Computed values

monoclinic Ni2GaP [P2_1/c, no. 14] by r2SCAN meta-GGA -> calculated band-gap energy 0.00 eV
AgCu5 [P4/mmm], (110) surface, 3.7 Å film by HISS -> work function Φ 4.61 eV
η-AuSn4 [Ccce], (010) surface, 5.9 Å film by r2SCAN meta-GGA -> work function Φ 3.80 eV
chalcopyrite copper aluminum telluride, Ge at the Cu position, 1 of 8 replaced by GGA-PBEsol -> substitutional energy 2.35 eV